With HSE06-D3(BJ)//r2SCAN+rVV10, we obtain for the reaction O-H* + O-Ti(OEt)3* → (O)2Ti(OEt)2* + EtOH (later ligand exchange; following O-H* + Ti(OEt)4 → O-Ti(OEt)3* + EtOH; the grafted Ti is bonded to one O of the surface) on amorphous SiO2 with 4.1 OH per nm² (1.45 nm² cell) (remark: r2SCAN+rVV10 missed its lab check on barriers; may be largely strain; one patch of a glass that a learned potential made) an activation energy of 0.80 eV, a reverse barrier height measured from the adsorbed product state of 0.57 eV and an overall barrier height including desorption, max(E$_{j}$ − E$_{i}$) over all states i and later states j of 1.17 eV.
Calculations on the etch step (*Ge)GeH2(OH) + H2O(g) → *GeH + GeH2(OH)2(g) (H2O breaking the last Ge-Ge back bond) on Ge(111):H (1 H per top Ge) (1.25 nm² surface cell) with r2SCAN+rVV10 (remark: this method missed its lab check on barriers) yield an activation barrier relative to the adsorbed reactants of 1.57 eV, a transition-state energy relative to the separated reactants of 1.21 eV and an activation energy of the reverse reaction starting from the adsorbed products of 1.11 eV.
Calculations on the etch step (*N)2SiF2 + HF(g) + H2O(g) → (*N)SiF3 + *NH + H2O(g) (HF breaking the Si-N back bond, with H2O as the proton's relay; once the site has reacted with 1 HF) on a-Si$_{3}$N$_{4}$ with 4.3 NH$_{2}$/nm² and 4.3 NH/nm² (Si center, neighbors before reaction F (1.59 Å), F (1.61 Å), N (1.73 Å) and N (1.75 Å), scission of the 1.73 Å bond, 1.16 nm² cell) with HSE06-D3(BJ)//r2SCAN+rVV10 with a ωB97M-V cluster correction (remark: r2SCAN+rVV10 missed its lab check on barriers; a proton is already shared or passed in the adsorbed state; its edge-sharing tetrahedra may be unusually reactive; one patch of a glass that a learned potential made; one site of one small amorphous model; the surface is metastable, as it has a lower form) yield an activation barrier relative to the adsorbed reactants of 1.47 eV.
With rev-vdW-DF2//r2SCAN+rVV10, we obtain for the etch step F(g) → F (on the site's own Si), with the surface's Ge-Si (the named bond) parted (the first reaction of F• near the Si-Ge back bond of (*Ge)2(*SiF)SiF; Ge in place of two of the site's Si neighbours) on F-terminated Si(100)-(2×1), one F per dimer atom (1.18 nm² surface cell) (remark: r2SCAN+rVV10 missed its lab check on barriers; a barrierless path may exist; a lower path may exist; another bond may react more easily; semilocal DFT tends to lower or remove radicals' barriers; the etchant has already bound at the start; the path was followed in a higher electronic state; the saddle may be that of another motion) an activation barrier from the start of the path of 0.09 eV and a transition-state energy relative to the separated reactants of -2.83 eV.
With RPBE//r2SCAN+rVV10, we obtain for the etch step (*Si)GeCl3 + *Si-Cl → *Si-*Si + GeCl4(g), where the two that stay were already bonded before the step (GeCl4 leaving, with a neighbour's Cl; once the site has reacted with 2 HCl) on (2×1)-reconstructed Si$_{0.5}$Ge$_{0.5}$(100) surface with each dimer atom terminated by one chlorine atom (surface Ge with pre-reaction bonds to Cl of 2.15, 2.15 and 2.15 Å and to Si of 2.43 Å, of which the 2.43 Å one breaks, lateral cell area 1.22 nm²) (remark: r2SCAN+rVV10 missed its lab check on barriers; includes the strain of a crowded layer; one random arrangement of the alloy) an activation energy of 0.77 eV and a maximum energy increase from any state to any later state along the reaction path, counting desorption of 0.77 eV.